DFT results

Calculations on initially bare 4H-SiC(11-20), after adsorbing 18.6 F per nm² (1.07 nm² cell) with r2SCAN+rVV10 (remark: a rebuilt layer, which a real surface needn't reach; from a provisional projection) yield a mean ICOHP of the intact back bonds to C before the modification (surface Si bonded to 1 F of the added atoms) of -7.50 eV and a mean ICOHP of the intact back bonds to C after the modification (surface Si bonded to 1 F of the added atoms) of -7.26 eV.